DFT results

We ran LDA on the (010) BaMgO2 surface in Pnma (6.9 Å thick film) (remark: doubtful: the cells may differ in a second way, such as a distortion that only some of them made, so their differences needn't come from the stated change) and found that its calculated lowest direct band-gap energy E_dir is 2.654 eV.